Simulation summary

vdW-DF3-opt2 predicts that 1T-hafnium disulfide (#164) has an E_form of -1.64 eV atom⁻¹.